Computed values

Formula & Space group & Case & Theory & Remark & Result \\
\hline
MoSi2 & I4/mmm & interstitial Ga & RPBE on r2SCAN geometries & not checked against measurements; may not be converged with the cell's size; it pushes an atom of Si off its site & E$_{sol}$(Ga) vs. bulk Ga 5.33 eV \\
TiSi & Pnma, No. 62 & He bound to the Ti vacancy, He next to 7 Si and 6 Ti, including the vacancy's formation, He taken from He gas, removed Ti referred to the pure element & DFT (r2SCAN) & not checked against measurements & E$_{sol}$ (no ZPE) 4.47 eV; dissolution energy including zero-point vibrational energy 4.57 eV \\
AlRh & Pm$\bar{3}$m, No. 221 & Au atom occupying a Rh lattice site, rich limits set by the pure elements or spontaneous vacancies, ignoring other compounds & DFT (r2SCAN) & not checked against measurements & Au impurity formation energy in the Rh-rich limit, referenced to bulk Au 2.35 eV; Au impurity formation energy in the Al-rich limit, referenced to bulk Au 0.57 eV \\
TaN & P$\bar{6}$2m, No. 189 & Ge atom occupying a N lattice site & DFT (r2SCAN) & not checked against measurements; may not be converged with the cell's size & solution energy of Ge relative to bulk Ge and N$_2$ 7.31 eV \\
NiSi$_2$ & Fm$\bar{3}$m, No. 225 & Cd atom occupying a Ni lattice site & RPBE on r2SCAN geometries & not checked against measurements & dissolution energy of Cd with elemental bulk Cd and Ni as reference states 4.62 eV \\
Ta2C & P-3m1 & interstitial Zn & DFT (r2SCAN) & not checked against measurements & E$_{sol}$(Zn) vs. bulk Zn 4.86 eV \\
NbSi$_2$ & P6$_2$22, No. 180 & Os atom occupying a Nb lattice site & DFT (r2SCAN) & not checked against measurements & dissolution energy of Os with elemental bulk Os and Nb as reference states 1.31 eV \\
Ta$_2$N & P$\bar{3}$1m, No. 162 & Be atom occupying a N lattice site, the lowest of the inequivalent sites, rich limits set by the pure elements or spontaneous vacancies, ignoring other compounds & DFT (r2SCAN) & not checked against measurements & Be impurity formation energy in the Ta-rich limit, referenced to bulk Be 0.79 eV; Be impurity formation energy in the N-rich limit, referenced to bulk Be 3.88 eV \\
amorphous La$_2$O$_3$ with one added Y atom & - & charge +3, Fermi level at mid-gap, mean over cells' lowest sites & DD-PBE0 on r2SCAN geometries & not checked against measurements; a learned potential made the glass; the glass settled further in some cells & solution energy relative to an isolated Y atom -11.35 eV \\
WC & P$\bar{6}$m2, No. 187 & Hf atom occupying a W lattice site, rich limits set by the pure elements or spontaneous vacancies, ignoring other compounds & DFT (r2SCAN) & not checked against measurements; may not be converged with the cell's size & Hf impurity formation energy in the W-rich limit, referenced to bulk Hf 0.74 eV; Hf impurity formation energy in the C-rich limit, referenced to bulk Hf 0.28 eV \\
W & Pm-3n & interstitial Be & RPBE on r2SCAN geometries & not checked against measurements & E$_{sol}$(Be) vs. bulk Be 3.46 eV \\
amorphous SrTiO$_3$ with one added Mo atom & - & charge +1, Fermi level at mid-gap, mean over cells' lowest sites & PBEsol on r2SCAN geometries & not checked against measurements; a learned potential made the glass & E$_{sol}$ vs. bulk Mo 1.64 eV; solution energy relative to an isolated Mo atom -5.48 eV \\
WSi$_2$ & I4/mmm, No. 139 & H bound to the W vacancy, H next to 1 Si, including the vacancy's formation, H taken from H2 gas, removed W referred to the pure element & r2SCAN+rVV10 on rescaled r2SCAN geometries & not checked against measurements; vacancy energies converge slowly with the cell's size in this crystal & E$_{sol}$ (no ZPE) 3.98 eV; energy of dissolution (r2SCAN ZPVE included) 4.03 eV \\
ZrN & Fm$\bar{3}$m, No. 225 & Be atom occupying a Zr lattice site, rich limits set by the pure elements or spontaneous vacancies, ignoring other compounds & optB86b-vdW on r2SCAN geometries & not checked against measurements & Be impurity formation energy in the Zr-rich limit, referenced to bulk Be 2.72 eV; Be impurity formation energy in the N-rich limit, referenced to bulk Be -0.10 eV \\
AlTi$_2$N & P6$_3$/mmc, No. 194 & Sb atom occupying an Al lattice site & optB86b-vdW on r2SCAN geometries & not checked against measurements & dissolution energy of Sb with elemental bulk Sb and Al as reference states 0.02 eV \\
Ti$_3$SiC$_2$ & P6$_3$/mmc, No. 194 & O bound to the C vacancy, O next to 6 Ti, including the vacancy's formation, O taken from H2O with release of H2, removed C referred to the pure element & PBEsol on rescaled r2SCAN geometries & not checked against measurements & E$_{sol}$ (no ZPE) -1.01 eV; energy of dissolution (r2SCAN ZPVE included) -1.23 eV \\
Mo$_2$N & I4$_1$/amd, No. 141 & vanadium atom occupying a Mo lattice site & RPBE on r2SCAN geometries & not checked against measurements; the host's order may not be its lowest; the perfect host can distort, which makes this less sure & dissolution energy of V with elemental bulk V and Mo as reference states -1.07 eV \\
AuAl2 & Fm-3m & Cu on Al's site & RPBE on r2SCAN geometries & not checked against measurements & dissolution energy of Cu with elemental bulk Cu and Al as reference states 0.76 eV \\
Al$_3$Ru$_2$ & I4/mmm, No. 139 & Ta atom occupying an Al lattice site, the lowest of the inequivalent sites & DFT (r2SCAN) & not checked against measurements & dissolution energy of Ta with elemental bulk Ta and Al as reference states -0.22 eV \\
TaSi2 & P6222 & Y on Ta's site, rich limits set by the pure elements or spontaneous vacancies, ignoring other compounds & optB86b-vdW on r2SCAN geometries & not checked against measurements & Y impurity formation energy in the Ta-rich limit, referenced to bulk Y 1.18 eV; Y impurity formation energy in the Si-rich limit, referenced to bulk Y -0.18 eV \\
amorphous Ni$_{50}$Ta$_{50}$ with one added Sb atom & - & relaxed from the largest voids, mean over sites & PBEsol on r2SCAN geometries & not checked against measurements; a learned potential made the glass & E$_{sol}$ vs. bulk Sb 0.52 eV \\
a-SiO$_2$ (1 OH : 6 Si) with a single Co interstitial & - & charge 0, mean over cells' lowest sites & PBEsol on r2SCAN geometries & not checked against measurements; the glass is a bond-switching model & E$_{sol}$ vs. bulk Co 3.39 eV; solution energy relative to an isolated Co atom -2.43 eV \\
amorphous Ru$_{70}$Ta$_{30}$ with one added Au atom & - & relaxed from the largest voids, mean over sites & PBEsol on r2SCAN geometries & not checked against measurements; a learned potential made the glass & E$_{sol}$ vs. bulk Au 0.40 eV; solution energy at the saddle point of the lowest-barrier hop, relative to bulk Au 2.44 eV \\
AlNi & Pm$\bar{3}$m, No. 221 & Re atom occupying a Ni lattice site, rich limits set by the pure elements or spontaneous vacancies, ignoring other compounds & RPBE on r2SCAN geometries & not checked against measurements & Re impurity formation energy in the Ni-rich limit, referenced to bulk Re 1.33 eV; Re impurity formation energy in the Al-rich limit, referenced to bulk Re 0.29 eV \\
TiC & Fm$\bar{3}$m, No. 225 & N interstitial, most stable site, N taken from NH3 with release of H2 & PBEsol on rescaled r2SCAN geometries & not checked against measurements; the lowest interstitial has a host atom off its site, which may take a high barrier to reach; in the undisturbed crystal it would dissolve less, bind to vacancies much more strongly and perhaps move faster & E$_{sol}$ (no ZPE) 1.92 eV; energy of dissolution (r2SCAN ZPVE included) 1.51 eV \\
VN & P$\bar{6}$m2, No. 187 & Be atom occupying a N lattice site, rich limits set by the pure elements or spontaneous vacancies, ignoring other compounds & RPBE on r2SCAN geometries & not checked against measurements; a structure wasn't relaxed in its final electronic state & Be impurity formation energy in the V-rich limit, referenced to bulk Be 3.74 eV; Be impurity formation energy in the N-rich limit, referenced to bulk Be 5.69 eV \\
HfC & Fm$\bar{3}$m, No. 225 & Mn atom occupying a C lattice site & RPBE on r2SCAN geometries & not checked against measurements & Mn impurity formation energy, referenced to bulk Mn and diamond 6.23 eV \\
Ta$_4$N$_3$ & I4/mmm, No. 139 & In interstitial, vacancy-ordered rock-salt structure & DFT (r2SCAN) & not checked against measurements; the ideal crystal is unstable in this method & E$_{sol}$(In) vs. bulk In 8.92 eV \\
Al$_3$Ni$_2$ & P$\bar{3}$m1, No. 164 & Sb atom occupying a Ni lattice site, rich limits set by the pure elements or spontaneous vacancies, ignoring other compounds & optB86b-vdW on r2SCAN geometries & not checked against measurements; may not be converged with the cell's size & Sb impurity formation energy in the Ni-rich limit, referenced to bulk Sb 3.51 eV; Sb impurity formation energy in the Al-rich limit, referenced to bulk Sb 1.97 eV \\
AlTi$_2$C & P6$_3$/mmc, No. 194 & Zn atom occupying an Al lattice site & DFT (r2SCAN) & not checked against measurements & dissolution energy of Zn with elemental bulk Zn and Al as reference states 0.72 eV \\
WN & Pm$\bar{3}$m, No. 221 & K atom occupying a W lattice site & PBEsol on r2SCAN geometries & not checked against measurements & dissolution energy of K with elemental bulk K and W as reference states 7.69 eV \\
amorphous MgAl$_2$O$_4$ with one added Ir atom & - & charge +3, Fermi level at mid-gap, mean over cells' lowest sites & DD-PBE0 on r2SCAN geometries & not checked against measurements; a learned potential made the glass & solution energy relative to an isolated Ir atom -1.88 eV \\